DFT results

Compound; Symmetry; Case; Theory; Remark; Result
orthorhombic Ba2SiO4; Pnma; -; DFT (r2SCAN); -; εs 16.0
trigonal Ba₅Cr₅O₁₄; P3̄m1, No. 164; -; DFT (r2SCAN); -; ΔHf -2.72 eV per atom
monoclinic Ag₂SnSeS₂; Cc, No. 9; gap: HSE06, wavelength: 589, thickness: 500; r2SCAN with independent particles and HSE06's gap; -; "polarization anisotropy of the absorption onset 0.25 eV; absorption coefficient at 589 nm 13.78 per μm; photovoltaic efficiency limit for an absorber thickness of 500 nm 28.3 %; electronic contribution to the relative permittivity at the independent-particle level 7.89"
orthorhombic Dy₃CS₂; Immm, No. 71; -; DFT (r2SCAN); 4f moments left out; magnetic moment 0.00 μ_B/atom
CuMnO2; C2/m; -; DFT (r2SCAN); -; "phonon MFP at 50% of cumulative κL at 300 K from the Boltzmann transport equation with r2SCAN 92.2 nm; proportion of heat-carrying phonon scattering due to four-phonon interactions in an r2SCAN BTE calculation at 300 K 13.9 %"
rhombohedral CaBi₂Se₄; R3̄m, No. 166; -; r2SCAN+rVV10; -; bulk modulus K 36 GPa
hexagonal BaAg₄Al₆; P6̄m2, No. 187; -; DFT (r2SCAN); -; "shear modulus of elasticity 37 GPa; Young's modulus E 96 GPa"
orthorhombic TaNbB; Cmcm, No. 63; -; r2SCAN+rVV10; -; bulk modulus K 239 GPa